Mo(C₆H₆)₂ adsorbed on O-precovered Mo(110) with 11.4 O atoms per nm², 1.75 nm² surface supercell by rev-vdW-DF2 (remark: includes a transfer of charge that depends on the cell, and is probably overstated; the layer has a lower arrangement that the search missed) -> Mo-C bond length within the adsorbate 2.28 Å, longest C-C bond length within the adsorbate 1.43 Å